gas-phase dissociative electron attachment e⁻ + GaCl2(SMe) → GaCl2⁻ + SMe by ωB97M-V//ωB97X-D3(BJ) (remark: not checked against measurements) -> thermodynamic energy threshold E_thr at 0 K 0.13 eV
dissociative electron capture by gaseous CF3CHF to give CF3CF + H⁻, parent molecule: 1,2,2,2-tetrafluoroethyl radical by ωB97M-V//ωB97X-D3(BJ) (remark: not checked against measurements) -> thermodynamic energy threshold E_thr at 0 K 3.29 eV
gas-phase reaction e + Re(OH)2 → OH⁺ + Re(OH) + 2e by B2GP-PLYP-D3(BJ)//ωB97X-D3(BJ) (remark: not checked against measurements; a ground state's spin is unsure) -> thermodynamic energy threshold E_thr at 0 K 17.52 eV
gas-phase ion-pair formation e⁻ + ZnEt(nBu) → Zn(nBu)⁺ + C2H5⁻ + e⁻ by ωB97M-V//ωB97X-D3(BJ) (remark: not checked against measurements) -> thermodynamic energy threshold E_thr at 0 K 9.85 eV
dissociative electron capture by gaseous NHCl2 to give NHCl⁻ and atomic chlorine by ωB97M-V//ωB97X-D3(BJ) (remark: not checked against measurements) -> thermodynamic energy threshold E_thr at 0 K 0.80 eV
gas-phase ion-pair formation e⁻ + Ta(NtBu) → Ta⁻ + NtBu⁺ (rearranged) + e⁻ by B2GP-PLYP-D3(BJ)//ωB97X-D3(BJ) (remark: not checked against measurements; an atom's spin-orbit lowering may be too small) -> thermodynamic energy threshold E_thr at 0 K 12.25 eV
gas-phase dissociative electron attachment e⁻ + RhCp(PF3) → Rh(PF3) + Cp⁻ by r2SCAN-D4//ωB97X-D3(BJ) (remark: not checked against measurements; a ground state's spin is unsure) -> thermodynamic energy threshold E_thr at 0 K 1.27 eV
the gas-phase dissociative ionization e⁻ + MoCp(NH2)2 → MoCp(NH2) + NH2⁺ + 2 e⁻ by r2SCAN-D4//ωB97X-D3(BJ) (remark: not checked against measurements; a ground state's spin is unsure) -> thermodynamic energy threshold E_thr at 0 K 14.23 eV
gas-phase dissociative electron attachment e⁻ + InHMe2 → InMe2⁻ + H by r2SCAN-D4//ωB97X-D3(BJ) (remark: not checked against measurements) -> thermodynamic energy threshold E_thr at 0 K 1.72 eV
dissociative electron capture by gaseous RuCl3(NH2) to give RuCl2(NH2)⁻ and atomic chlorine by PBE0-D3(BJ)//ωB97X-D3(BJ) (remark: not checked against measurements) -> thermodynamic energy threshold E_thr at 0 K 0.23 eV
the gas-phase dissociative electron attachment e⁻ + ZrCl(NH2)2 → Zr(NH2)2 + Cl⁻ by B2GP-PLYP-D3(BJ)//ωB97X-D3(BJ) (remark: not checked against measurements; a ground state's spin is unsure) -> thermodynamic energy threshold E_thr at 0 K 2.04 eV
the gas-phase ion-pair formation e⁻ + MgClBr → MgBr⁺ + Cl⁻ + e⁻ by ωB97M-V//ωB97X-D3(BJ) (remark: not checked against measurements) -> thermodynamic energy threshold E_thr at 0 K 8.72 eV